Within HSE06 on r²SCAN geometries, a Zn atom (bonded to 5 O; 2.94 Å from the defect) at interstitial H (charge -1; as H on metal; nearest metals Ga at 1.6 Å, Zn at 3.0 Å, In at 3.0 Å, Zn at 3.1 Å and Ga at 3.2 Å) in amorphous phase of InGaZnO4 (270 K/ps quench) (remark: such values missed their lab check; a learned potential made the glass; usually not the lowest form at this charge; includes a lasting rearrangement of the glass) is found to have a C_Q(⁶⁷Zn) of -25.7 MHz.